First-principles data

vdW-DF3-opt1 gives RhAu8 [I4/mmm, #139] a density of states within about 0.4 eV of the Fermi energy of 0.583 states/eV per atom.